{"formula": "intermetallic LuY₂FeCo₈", "sg": "R3m", "xc": "r²SCAN", "DOS near EF (about ±0.4 eV) [states/eV per atom]": 0.824, "spin polarisation of the electronic states near the Fermi level [%]": -54.24, "maximum local spin moment [Bohr magnetons]": 2.839, "ΔH_mix relative to LuY₂Fe₉ (R3̄m) and LuY₂Co₉ (R3̄m) [meV atom⁻¹]": -25.86}
{"formula": "thallium indium bromide Tl₄InBr₅", "sg": "I4/m", "case": "(100) surface, 5.2-Å-thick slab", "xc": "HSE12s+SOC", "calculated E_gap [eV]": 3.01}
{"formula": "yttrium scandium indium nitride Y₃Sc₂InN₆", "sg": "Cmmm", "case": "(010) surface, 14.2-Å-thick slab", "xc": "HSEsol", "remark": "doubtful: it includes the strain energy of another functional's geometry", "surface formation energy [J m-2]": 1.20}
{"formula": "ClI₅K₂Mn", "sg": "I4mm", "xc": "LDA", "maximum local spin moment [Bohr magnetons]": 3.147}